Calculated properties

| Compound | System | Functional | Remark | Result |
|---|---|---|---|---|
| hydroxylated m-HfO2(001) slab with 7.6 bridge-bonded OH per nm² of surface | C atom (in C4HF6; bonded to 2 C and F) of reacted hexafluorobutadiene (turned into C4HF6 (with H from the slab, on Hf and O)), surface coverage 0.95 nm⁻² | r2SCAN on r2SCAN+rVV10 geometries | other products may be lower | ground-state QTAIM charge of C 0.78 e; Bader atomic charge q(C) in the core-hole final state, hole charge counted -0.49 e; screening electrons gained by the adsorbate with the core hole (Bader count, which overstates charge transfer) 0.16 |
| fluorinated wurtzite ZnO(10-10) slab, 11.9 F per nm² | C atom (in CH3; bonded to 3 H, and to Zn of the surface) of reacted InMe3 (split into C2H6In (on F and O) and CH3 (on Zn)), surface coverage 0.75 nm⁻² | r2SCAN on r2SCAN+rVV10 geometries | the surface is metastable, as it has a lower form; other products may be lower | ground-state QTAIM charge of C -0.37 e; Bader atomic charge q(C) in the core-hole final state, hole charge counted -1.22 e; screening electrons gained by the adsorbate with the core hole (Bader count, which overstates charge transfer) 0.44 |
| beta-Si3N4 (0001) (clean surface) | C atom (in C5MoO5; bonded to O and Mo, and to N of the surface; C-O 1.35 Å, C-Mo 2.46 Å, C-surface N 1.33 Å) of reacted Mo(CO)6 (split into C5MoO5 (on N and Si) and CO (on N and Si)), surface coverage 0.67 nm⁻² | r2SCAN on r2SCAN+rVV10 geometries | the surface is metastable, as it has a lower form; other products may be lower | ground-state QTAIM charge of C 1.03 e |
| hydroxylated anatase TiO2(001), with 4.7 terminal OH per nm² | C atom (in C2H4O; bonded to 3 H and C) of reacted MeCHO (turned into C2H5O2 (with OH from the slab, on Ti)), coverage 0.78 per nm² | r2SCAN on r2SCAN+rVV10 geometries | the real surface's full reconstruction is left out; other products may be lower | ground-state QTAIM charge of C 0.01 e; Bader atomic charge q(C) in the core-hole final state, hole charge counted -1.11 e; screening electrons gained by the adsorbate with the core hole (Bader count, which overstates charge transfer) 0.23 |
| silylated SiO2 (α-cristobalite, (101) face) with 2.4 –OSi(CH₃)₃ and 2.4 residual OH per nm² | C atom (in a molecule with no bond to the surface; bonded to H, C and N; one of 2 alike) of intact adsorbed 1,3-dimethylimidazol-2-ylidene, surface coverage 0.61 nm⁻² | r2SCAN on r2SCAN+rVV10 geometries | one of several forms of this termination | ground-state QTAIM charge of C 0.31 e; Bader atomic charge q(C) in the core-hole final state, hole charge counted -0.78 e; screening electrons gained by the adsorbate with the core hole (Bader count, which overstates charge transfer) 0.11 |
| bare h-La2O3(0001) | C atom (bonded to 3 H and N; one of 8 alike) of intact adsorbed Hf(NMe2)4, surface coverage 0.83 nm⁻² | r2SCAN on r2SCAN+rVV10 geometries | - | ground-state QTAIM charge of C 0.36 e; highest minus lowest initial-state C 1s core-level shift (CLS) among like atoms 0.66 eV |
| Al2O3(0001) (α phase, clean surface) | C atom (bonded to 3 H and N; C-N 1.49 Å; one of 2 alike) of intact adsorbed Ta(NMe2)5, surface coverage 0.73 nm⁻² | r2SCAN on r2SCAN+rVV10 geometries | partly dissociated, with a bond stretched by over 18%; at best metastable, as a reacted form is lower | ground-state QTAIM charge of C 0.30 e; Bader atomic charge q(C) in the core-hole final state, hole charge counted -0.81 e; screening electrons gained by the adsorbate with the core hole (Bader count, which overstates charge transfer) 0.10 |
| clean (100)-oriented TiN surface | C atom (bonded to 2 H, N and C) of intact adsorbed HNEtMe, surface coverage 0.86 nm⁻² | r2SCAN on r2SCAN+rVV10 geometries | the hole is probably overscreened in this small cell | Bader atomic charge q(C) in the core-hole final state, hole charge counted -0.79 e; screening electrons gained by the adsorbate with the core hole (Bader count, which overstates charge transfer) 0.59 |
| clean (10-10)-oriented AlN surface | C atom (in C6O5W; bonded to O and W, and to N of the surface) of reacted W(CO)6 (split into C6O5W (on Al and N) and O (on Al)), surface coverage 1.08 nm⁻² | r2SCAN on r2SCAN+rVV10 geometries | other products may be lower | ground-state QTAIM charge of C 0.97 e |